compound  symmetry  system  theory  remark  μ_V of the defect atom (local, > 0 if aligned with the cell moment) [μB]
copper dialuminide  I4/mcm, #140  Al-site vanadium  PBEsol  it's magnetic in only some functionals  1.34
elemental silver  Fm-3m, #225  substitutional vanadium dopant  RPBE  -  2.88